Simulation summary

Calculations on Sr3Pd2Au [Cmmm, orthorhombic] with DFT-r2SCAN yield a Vzz(Pd) of 0.71 ×10²¹ V/m², an EFG asymmetry (Pd) of 0.37, a magnitude of e²qQ/h at the Pd site of 11.3 MHz and a maximum palladium nuclear quadrupole resonance (NQR) frequency of 3.31 MHz.

Calculations on MnFe3P4 [Pm, monoclinic] with DFT-r2SCAN yield a Vzz(Mn) of 3.40 ×10²¹ V/m², an EFG asymmetry (Mn) of 0.74, a magnitude of e²qQ/h at the Mn site of 27.1 MHz and a maximum manganese nuclear quadrupole resonance (NQR) frequency of 7.50 MHz.

With DFT-r2SCAN, we obtain for Pd3Ga [P4/mbm, tetragonal] a Vzz(Ga) of 6.81 ×10²¹ V/m², an EFG asymmetry (Ga) of 0.37, a magnitude of e²qQ/h at the Ga site of 28.2 MHz and a maximum gallium nuclear quadrupole resonance (NQR) frequency of 14.4 MHz.

Calculations on YRhZn [P-62m] with DFT-r2SCAN yield a Vzz(Y) of -2.32 ×10²¹ V/m², an EFG asymmetry (Y) of 0.42, a Vzz(Zn) of -1.87 ×10²¹ V/m², an EFG asymmetry (Zn) of 0.80, a magnitude of e²qQ/h at the Zn site of 5.51 MHz and a maximum zinc nuclear quadrupole resonance (NQR) frequency of 1.51 MHz.

Calculations on Co2FeF8 [Fmm2] with r2SCAN+U yield a Vzz(Fe) of -2.76 ×10²¹ V/m² and an EFG asymmetry (Fe) of 0.67.

With DFT-r2SCAN, we obtain for Sr8MgPd2 [C2/m] a Vzz(Mg) of -0.93 ×10²¹ V/m², an EFG asymmetry (Mg) of 0.10, a magnitude of e²qQ/h at the Mg site of 4.46 MHz, a maximum magnesium nuclear quadrupole resonance (NQR) frequency of 1.34 MHz, a Vzz(Pd) of -2.44 ×10²¹ V/m² and an EFG asymmetry (Pd) of 0.24.

Calculations on LaMgNiCd [Cmc2_1, orthorhombic] with DFT-r2SCAN yield a Vzz(Cd) of -2.80 ×10²¹ V/m² and an EFG asymmetry (Cd) of 0.24.

With DFT-r2SCAN, we obtain for Rb2Rh(IO3)6 [R-3, rhombohedral] a Vzz(Rb) of 4.43 ×10²¹ V/m², an EFG asymmetry (Rb) of 0.00, a magnitude of e²qQ/h at the Rb site of 14.3 MHz, a maximum rubidium nuclear quadrupole resonance (NQR) frequency of 7.15 MHz, a Vzz(Rh) of 18.7 ×10²¹ V/m² and an EFG asymmetry (Rh) of 0.00.

With r2SCAN+rVV10, we obtain for Ca6GaSb2 [P-62m, hexagonal] a Vzz(Ga) of -7.71 ×10²¹ V/m², an EFG asymmetry (Ga) of 0.00, a magnitude of e²qQ/h at the Ga site of 31.9 MHz, a maximum gallium nuclear quadrupole resonance (NQR) frequency of 15.9 MHz, a Vzz(Sb) of 3.46 ×10²¹ V/m² and an EFG asymmetry (Sb) of 0.00.

Calculations on BaAgAs2 [Cmcm, orthorhombic] with r2SCAN+rVV10 yield a Vzz(Ba) of 2.27 ×10²¹ V/m², an EFG asymmetry (Ba) of 0.10, a magnitude of e²qQ/h at the Ba site of 12.9 MHz, a maximum barium nuclear quadrupole resonance (NQR) frequency of 6.48 MHz, a Vzz(Ag) of -2.20 ×10²¹ V/m² and an EFG asymmetry (Ag) of 0.07.

Calculations on Sr2Pb7O16 [R-3, rhombohedral] with DFT-r2SCAN yield a Vzz(Sr) of -2.42 ×10²¹ V/m², an EFG asymmetry (Sr) of 0.00, a magnitude of e²qQ/h at the Sr site of 17.8 MHz and a maximum strontium nuclear quadrupole resonance (NQR) frequency of 2.97 MHz.

Calculations on CaLaON [Pbcm, orthorhombic] with DFT-r2SCAN yield a Vzz(N) of -2.04 ×10²¹ V/m², an EFG asymmetry (N) of 0.33, a magnitude of e²qQ/h at the N site of 1.01 MHz and a maximum nitrogen nuclear quadrupole resonance (NQR) frequency of 0.837 MHz.

With DFT-r2SCAN, we obtain for ScMo6S8 [R-3, rhombohedral] a Vzz(Sc) of -7.18 ×10²¹ V/m², an EFG asymmetry (Sc) of 0.00, a magnitude of e²qQ/h at the Sc site of 38.2 MHz, a maximum scandium nuclear quadrupole resonance (NQR) frequency of 8.19 MHz, a Vzz(Mo) of 4.05 ×10²¹ V/m² and an EFG asymmetry (Mo) of 0.40.

With DFT-r2SCAN, we obtain for Nb2As [Pnma, orthorhombic] a Vzz(As) of 7.21 ×10²¹ V/m², an EFG asymmetry (As) of 0.06, a magnitude of e²qQ/h at the As site of 54.2 MHz and a maximum arsenic nuclear quadrupole resonance (NQR) frequency of 27.1 MHz.

With r2SCAN+rVV10, we obtain for AgInBi2 [P4/mmm, tetragonal] a Vzz(Bi) of -8.69 ×10²¹ V/m², an EFG asymmetry (Bi) of 0.00, a magnitude of e²qQ/h at the Bi site of 88.7 MHz and a maximum bismuth nuclear quadrupole resonance (NQR) frequency of 14.8 MHz.

With DFT-r2SCAN, we obtain for LaRh3As [I4mm] a Vzz(La) of 1.40 ×10²¹ V/m², an EFG asymmetry (La) of 0.00, a magnitude of e²qQ/h at the La site of 6.99 MHz, a maximum lanthanum nuclear quadrupole resonance (NQR) frequency of 1.50 MHz, a Vzz(As) of -8.65 ×10²¹ V/m² and an EFG asymmetry (As) of 0.00.

With DFT-r2SCAN, we obtain for Ti5FeNi4 [P4/mmm, tetragonal] a Vzz(Fe) of -0.01 ×10²¹ V/m².

Calculations on Tb2InGe2 [P4/mbm, tetragonal] with DFT-r2SCAN yield a Vzz(In) of -7.88 ×10²¹ V/m², an EFG asymmetry (In) of 0.00, a magnitude of e²qQ/h at the In site of 147 MHz, a maximum indium nuclear quadrupole resonance (NQR) frequency of 24.5 MHz, a Vzz(Ge) of -11.4 ×10²¹ V/m² and an EFG asymmetry (Ge) of 0.14.

Calculations on Hf3Fe2Zn [P4/mmm, tetragonal] with DFT-r2SCAN yield a Vzz(Zn) of 0.44 ×10²¹ V/m², an EFG asymmetry (Zn) of 0.00, a magnitude of e²qQ/h at the Zn site of 1.28 MHz and a maximum zinc nuclear quadrupole resonance (NQR) frequency of 0.385 MHz.

Calculations on Sc4CP [C2/c, monoclinic] with DFT-r2SCAN yield a Vzz(C) of -0.25 ×10²¹ V/m², an EFG asymmetry (C) of 0.85, a Vzz(P) of -2.34 ×10²¹ V/m² and an EFG asymmetry (P) of 0.18.

Calculations on Ra2US4 [Pbam, orthorhombic] with r2SCAN+rVV10 yield a Vzz(Ra) of -21.1 ×10²¹ V/m² and an EFG asymmetry (Ra) of 0.11.

Calculations on Li2FeF6 [P4_2/mnm, tetragonal] with r2SCAN+U yield a Vzz(Li) of -0.081 ×10²¹ V/m², an EFG asymmetry (Li) of 0.65, a magnitude of e²qQ/h at the Li site of 0.078 MHz, a maximum lithium nuclear quadrupole resonance (NQR) frequency of 0.042 MHz, a Vzz(Fe) of -8.31 ×10²¹ V/m² and an EFG asymmetry (Fe) of 0.31.

Calculations on BaTiRuP2 [I-4m2, tetragonal] with DFT-r2SCAN yield a Vzz(Ba) of -10.6 ×10²¹ V/m², an EFG asymmetry (Ba) of 0.00, a magnitude of e²qQ/h at the Ba site of 60.6 MHz, a maximum barium nuclear quadrupole resonance (NQR) frequency of 30.3 MHz, a Vzz(Ti) of 4.55 ×10²¹ V/m² and an EFG asymmetry (Ti) of 0.00.

With DFT-r2SCAN, we obtain for Sc3PdAuIn3 [P-6, hexagonal] a Vzz(Sc) of 2.62 ×10²¹ V/m², an EFG asymmetry (Sc) of 0.51, a magnitude of e²qQ/h at the Sc site of 13.9 MHz, a maximum scandium nuclear quadrupole resonance (NQR) frequency of 2.91 MHz, a Vzz(Pd) of 8.05 ×10²¹ V/m² and an EFG asymmetry (Pd) of 0.00.

With DFT-r2SCAN, we obtain for La4O2Se3 [C2/m, monoclinic] a Vzz(O) of 0.40 ×10²¹ V/m², an EFG asymmetry (O) of 0.02, a magnitude of e²qQ/h at the O site of 0.246 MHz and a maximum oxygen nuclear quadrupole resonance (NQR) frequency of 0.074 MHz.

Calculations on RbGa(SeO4)2 [C2/m, monoclinic] with DFT-r2SCAN yield a Vzz(Rb) of -4.27 ×10²¹ V/m², an EFG asymmetry (Rb) of 0.38, a magnitude of e²qQ/h at the Rb site of 13.8 MHz, a maximum rubidium nuclear quadrupole resonance (NQR) frequency of 7.06 MHz, a Vzz(Ga) of 1.40 ×10²¹ V/m² and an EFG asymmetry (Ga) of 0.79.

Calculations on BaPdGeSi2 [I4mm, tetragonal] with DFT-r2SCAN yield a Vzz(Ba) of 1.72 ×10²¹ V/m², an EFG asymmetry (Ba) of 0.00, a magnitude of e²qQ/h at the Ba site of 9.81 MHz, a maximum barium nuclear quadrupole resonance (NQR) frequency of 4.90 MHz, a Vzz(Ge) of -4.45 ×10²¹ V/m² and an EFG asymmetry (Ge) of 0.00.

With DFT-r2SCAN, we obtain for Sc4Rh12P [Im-3m, cubic] a Vzz(Sc) of 0.68 ×10²¹ V/m², an EFG asymmetry (Sc) of 0.00, a magnitude of e²qQ/h at the Sc site of 3.62 MHz, a maximum scandium nuclear quadrupole resonance (NQR) frequency of 0.776 MHz and a Vzz(P) of 0.00 ×10²¹ V/m².

Calculations on CeZnIn [P63/mmc] with DFT-r2SCAN yield a Vzz(Zn) of 6.38 ×10²¹ V/m², an EFG asymmetry (Zn) of 0.03, a magnitude of e²qQ/h at the Zn site of 18.8 MHz, a maximum zinc nuclear quadrupole resonance (NQR) frequency of 5.65 MHz, a Vzz(In) of 5.93 ×10²¹ V/m² and an EFG asymmetry (In) of 0.05.

Calculations on Hf2Zn2Sn [Cmmm, orthorhombic] with DFT-r2SCAN yield a Vzz(Hf) of -15.9 ×10²¹ V/m², an EFG asymmetry (Hf) of 0.67, a magnitude of e²qQ/h at the Hf site of 1295 MHz, a maximum hafnium nuclear quadrupole resonance (NQR) frequency of 264 MHz, a Vzz(Zn) of -3.34 ×10²¹ V/m² and an EFG asymmetry (Zn) of 0.11.

With r2SCAN+U, we obtain for MoO(PO4) [Cc, monoclinic] a Vzz(Mo) of 17.4 ×10²¹ V/m², an EFG asymmetry (Mo) of 0.16, a magnitude of e²qQ/h at the Mo site of 9.26 MHz, a maximum molybdenum nuclear quadrupole resonance (NQR) frequency of 2.76 MHz, a Vzz(P) of 1.38 ×10²¹ V/m² and an EFG asymmetry (P) of 0.75.

Calculations on La2Pd6As [R-3m] with DFT-r2SCAN yield a Vzz(La) of -1.25 ×10²¹ V/m², an EFG asymmetry (La) of 0.00, a magnitude of e²qQ/h at the La site of 6.25 MHz, a maximum lanthanum nuclear quadrupole resonance (NQR) frequency of 1.34 MHz, a Vzz(As) of 1.60 ×10²¹ V/m² and an EFG asymmetry (As) of 0.00.